Calculations on PbGe<sub>3</sub>Se<sub>4</sub> (Pm) with r2SCAN+rVV10 yield a formation enthalpy of -0.30 eV/atom.

With r2SCAN+rVV10, we obtain for ordered Ba<sub>0.8</sub>Sr<sub>0.2</sub>O (I4/m) a formation enthalpy of -2.86 eV/atom.

Calculations on Bi<sub>2</sub>TeS<sub>2</sub> (R3m) with r2SCAN+rVV10 yield a formation enthalpy of -0.38 eV/atom.

Calculations on CuIn3Sb2Te2 (P-4m2) with HSE06 yield a formation enthalpy of -0.32 eV/atom.

With r2SCAN+U, we obtain for NiV<sub>2</sub>O<sub>4</sub>(SO<sub>3</sub>)<sub>2</sub> (P-1) a formation enthalpy of -1.72 eV/atom.

Calculations on the rubidium lithium oxide RbLiO (Pnma) with rev-vdW-DF2 yield a formation enthalpy of -1.52 eV/atom.

Calculations on the barium zinc oxide Ba<sub>3</sub>ZnO<sub>4</sub> (Cmc2<sub>1</sub>) with r2SCAN yield a formation enthalpy of -2.42 eV/atom.

With r2SCAN+rVV10, we obtain for Ca<sub>2</sub>Si<sub>3</sub>O<sub>8</sub> (C2/m) a formation enthalpy of -3.12 eV/atom.

With r2SCAN+D4, we obtain for Sc<sub>2</sub>SbI<sub>2</sub> (R-3m) a formation enthalpy of -1.29 eV/atom.

With r2SCAN, we obtain for the palladium lead telluride Pd<sub>3</sub>Pb<sub>2</sub>Te (Cmcm) a formation enthalpy of -0.35 eV/atom.

Calculations on the magnesium scandium oxide MgSc<sub>2</sub>O<sub>4</sub> (Fd-3m) with r2SCAN yield a formation enthalpy of -3.56 eV/atom.

With r2SCAN, we obtain for the barium palladium sulfide BaPd<sub>2</sub>S<sub>4</sub> (P2<sub>1</sub>/m) a formation enthalpy of -0.82 eV/atom.